DFT results

SrY2Te4 (space group Cmcm) by r2SCAN+rVV10 => compression modulus 45 GPa
Au₂BaGeS₄ (space group #20) by r²SCAN => compression modulus 34 GPa